[HSE06] InAl2B (C2/m): calculated band gap = 0.00 eV
[r2SCAN+D3(BJ)-ATM+SOC] Ca2AuGa(110) surface (Amm2), 9.1 Å thick film: calculated band gap = 0.00 eV